First-principles data

1. ZnNi3Sc2 in P6_3/mmc, (10-10)-oriented surface, 8.6 Å film: DFT-r2SCAN electron work function 3.5 eV
2. MnSc2TeO8 in Cmmm, Nb_Te center, 1 in 4: DFT-r2SCAN net spin magnetization integrated over the cell 11.07 μB, highest spin magnetic moment among all atomic sites 2.601 μB
3. NiRhBa2 in R3m, (11-20)-oriented surface, 8.5 Å film: DFT-HSE06 calculated electronic band gap 0.0 eV
4. NiPt3Ca2Si4 in P-4m2, Ni_Si^0 center (site 1 of 3), 30-atom cell: DFT-PBEsol density of states N(E) averaged over approximately E_F ± 0.4 eV 0.553 states/eV per atom
5. L12 Fe3Ni in Pm-3m, (111) surface, 6.0 Å film: SevenNet-l3i5 (machine-learned potential) surface energy σ 1.9 J m⁻²
6. Ru2ScGe2 in I4/mmm: r2SCAN+SOC density of states N(E) averaged over approximately E_F ± 0.4 eV 0.518 states/eV per atom
7. InTlCu2S4 in I-4, Cd_In center, 1 in 4: r2SCAN+D3(BJ) (remark: doubtful: it includes the strain energy of another functional's geometry) substitution energy E_sub 0.4 eV
8. Sr4CaO5 in I4/m, (110) surface, 16.9 Å film: DFT-PBEsol CBM depth below vacuum 1.0 eV
9. Sc2CoAl4Ge2 in I4/mmm, (100) surface, 6.0 Å film: DFT-HSE06 density of states N(E) averaged over approximately E_F ± 0.2 eV 0.341 states/eV per atom
10. BaNiSi in Cmce: DFT-PBEsol Debye temperature from elastic constants 245.8 K
11. MgCdZn8Te10 in P1, neutral Zn vacancy (site 2 of 8), 40-atom cell: AK13 (remark: doubtful: the moment doesn't fit the electron count, so bands are partly filled on this k-mesh) net spin magnetization integrated over the cell 1.779 μB, highest spin magnetic moment among all atomic sites 0.246 μB
12. molybdenum mononitride in P3m1, Ga_Mo center, 1 in 18: DFT-PBEsol density of states N(E) averaged over approximately E_F ± 0.4 eV 0.523 states/eV per atom
13. Rh2HfLa in P4/mmm, La_Hf^0 center, 32-atom cell: DFT-r2SCAN average nearest-neighbor outward relaxation at the defect site 0.138 angstrom, max. displacement of host atoms 0.144 angstrom
14. AlCuV in P4/nmm, W_V center, 1 in 8: DFT-HSE06 substitution energy E_sub 0.4 eV
15. IrAsTe in P2_1/c, (001)-oriented surface, 15.5 Å film: LAK ionisation energy 5.0 eV
16. TaLa2N3O in Immm: r2SCAN+rVV10 calculated electronic band gap 0.6 eV